Simulation summary

polar o-phase (Pca21) ZrO2(001) with RhAl(110) top and bottom contacts shorted together (8 cation planes thick, CsCl-type RhAl strained to fit the film, abrupt single-domain model, polarization counted from cubic fluorite, polarized from bottom to top, with one O moved from the film's outermost layer into the electrode at the bottom interface, one per 80 Å², neutral cell) was studied in PBEsol with a finer k-mesh on r²SCAN+rVV10 geometries (remark: the same calculation in r2SCAN+rVV10 missed its lab check; the moved atom left the layer that it was put in), where its energy cost of moving the O atom from the film into the electrode equals 1.37 eV.

a polar Pca2_1 Hf0.5Zr0.5O2(001) slab between the O faces of two RuO2(100) electrodes shorted together (8 cation planes thick, ordered alloy, rutile RuO2 strained to fit the film, abrupt single-domain model, polarization counted from cubic fluorite, polarized from bottom to top, with one O moved from the film's outermost layer into the electrode at the top interface, one per 79 Å², neutral cell) was studied in PBEsol with a finer k-mesh on r²SCAN+rVV10 geometries (remark: the same calculation in r2SCAN+rVV10 missed its lab check; the film became distorted at an interface), where its energy cost of moving the O atom from the film into the electrode equals 4.62 eV.